DFT (PBEsol) run on SrMgAg2Ga2 (P-3m1) finished: minimum optical phonon frequency ω_min at the Γ point (imaginary modes negative) = 65.76 cm^-1
r2SCAN meta-GGA run on CuClI (P-1) finished: ΔHf = -0.5 eV atom⁻¹
HSE06 hybrid DFT run on CsAcS2 (11-20) surface (R-3m), 11.1 Å thick finished: E_vac − E_CBM = 1.4 eV
DFT (PBEsol) run on PuCl3 (0001) surface (P6_3/m), 6.2 Å thick (remark: doubtful) finished: density of electronic states g(E) within roughly 0.2 eV on either side of the Fermi level = 2.330 states/eV per atom, DOS spin polarization near EF = 100 %